crystal, symmetry, theory, mean screening shift of the Sc 2p3/2 core level [eV]
Sc6FeSb2, P-62m, DFT (r2SCAN), -0.17